crystal & case & method & remark & ionization potential [eV] \\
\hline
GeTe & 2D sheet, strained +2% along both in-plane axes & r²SCAN & - & 4.62 \\
ordered W$_{0.5}$Mo$_{0.5}$S$_2$ & 2D sheet, strained +2% along both in-plane axes & GGA-PBEsol & - & 5.78 \\
MoTe$_2$ & 2D sheet, +4.8% uniaxial strain along the shortest lattice vector & GGA-PBE & - & 4.86 \\
In3Al2GaSe4Te2 & sheet & PBE0@PBE & - & 6.34 \\
SnBiSbSe$_4$ & 2D sheet & PBE+D3(BJ) & doubtful & 5.40 \\
As$_2$Sb$_2$SeTe$_5$ & 2D sheet & GGA-PBEsol & doubtful & 4.77 \\
GeSb$_2$S$_2$Te$_2$ & 2D sheet, strained -0.8% along both in-plane axes & rVV10 & doubtful & 6.33 \\
GeSb$_2$Se$_2$Te$_2$ & 2D sheet, strained +0.75% along both in-plane axes & RPBE & doubtful & 5.65 \\